First-principles data

TaRhPt<sub>2</sub> (I4/mmm) / r²SCAN / L* value: 77 / colour parameter a*: -2 / colour coordinate b*: -5 / chroma (C*<sub>ab</sub>): 5